Simulation summary

* epsilon-NTa (P-62m, hexagonal): the Boltzmann equation for a metal (on r²SCAN's electron-phonon coupling, with PBEsol's spin-orbit correction) conduction-electron mean free path at room temperature calculated with r2SCAN plus any correction for spin-orbit interaction 32.1 nm, resistivity due to electron-phonon scattering at room temperature 12.14 μΩ-cm, r2SCAN resistivity of a square wire of width 8 nm at room temperature, including any spin-orbit correction 31.3 μΩ-cm, electron Drude lifetime τD at room temperature from r2SCAN, with spin–orbit correction if any 39.4 fs, maximum-to-minimum directional resistivity ratio from r2SCAN with any spin-orbit coupling correction 1.03, lowest principal value of ρe-ph at room temperature from r2SCAN with any correction for spin-orbit interaction 12.05 μΩ-cm; vs measured: resistivity = 128 μΩ cm (ε)